DFT results

- Ge2Po2TeS (space group P-1), 2 + 2 superlattice: rev-vdW-DF2 calculated band gap 0.0 eV
- SrIrRhB2 (space group F222), 1 + 1 superlattice: DFT-r2SCAN density of states within about 0.4 eV of the Fermi level 0.196 states/eV per atom
- Ru3AsP (space group P3m1), 1 + 1 superlattice: MS-PBEl calculated band gap 0.0 eV
- Hf2Fe2Ir2AlGa (space group P-4m2), 2 + 2 superlattice: DFT-HSE06 formation energy -0.7 eV/atom
- Pd4CoNi (space group P4/nmm): DFT (LDA) (remark: doubtful: it includes the strain energy of another functional's geometry) formation energy 0.0 eV/atom
- YCu2Ni2In (space group P-4m2), 2 + 2 superlattice: DFT-PBEsol volume 15 Å³/atom
- YLuBiO2 (space group Cmmm), 1 + 1 superlattice: DFT-PBEsol density of states within about 0.4 eV of the Fermi level 0.115 states/eV per atom
- InAl2NAs2 (space group P3m1): DFT-r2SCAN formation energy -0.5 eV/atom